With PBEsol+D3(BJ), we obtain for ceria (CeO$_2$) ((111) biaxial strain, ε = +1%) a calculated band gap of 1.97 eV. Experiment gives unstrained CeO2 (Fm-3m) a band gap of 3.19 eV.
Calculations on La1 O4 Y1 [No. 8] with r2SCAN0 yield a calculated band gap of 6.69 eV.
With DFT (PBEsol), we obtain for ZrPd3Au2 [Cmmm] a calculated band gap of 0.00 eV.
Calculations on Cu2 Mn1 S1 Se3 Sn1 [No. 8] with hybrid DFT (HSE06) (remark: doubtful) yield a calculated band gap of 0.88 eV.
Calculations on As1 N1 [No. 12] with HSE06+D3(BJ) yield a calculated band gap of 2.28 eV.
With sX-LDA, we obtain for Br1 Mg2 N1 [No. 166] a calculated band gap of 2.83 eV.
Calculations on Cu2HgTiSe2Te2 [Fmm2] with r2SCAN+rVV10 (remark: doubtful: the gap is so narrow that the bands may be crossed or inverted) yield a calculated band gap of 0.08 eV.
Calculations on B3 Li1 N6 Sr4 [No. 229] with hybrid DFT (HSE06) yield a calculated band gap of 3.21 eV.
Calculations on Br4 Cs2 I2 Mg1 Sr1 [No. 139] with hybrid DFT (HSE06) yield a calculated band gap of 4.76 eV.
With hybrid DFT (HSE06), we obtain for O5 Pb1 Ti2 [No. 59] (under 4.5 GPa pressure) a calculated band gap of 3.09 eV.
With DFT (r2SCAN), we obtain for TaNb3Pd4 [I4/mmm] a calculated band gap of 0.00 eV.
With hybrid DFT (HSE06), we obtain for tetragonal BaWO$_4$ ((001) biaxial strain, ε = -3%) a calculated band gap of 6.39 eV.
Calculations on ZrGaAl2 [I4/mmm] (at 5 GPa) with rVV10 yield a calculated band gap of 0.00 eV.
With hybrid DFT (HSE06), we obtain for Ge2 Hf6 Ni1 [No. 189] (-0.5% [0001] uniaxial strain) a calculated band gap of 0.00 eV.
With r2SCAN+D3(BJ), we obtain for Hf2 S4 Se4 Ti1 Zr1 [No. 12] a calculated band gap of 0.46 eV.
Calculations on S2 Sn1 [No. 166] ((0001) biaxial strain, ε = +1.6%) with rVV10 yield a calculated band gap of 0.79 eV. When unstrained S2 Sn1 (P-3m1) is measured, the band gap is 2.17 eV.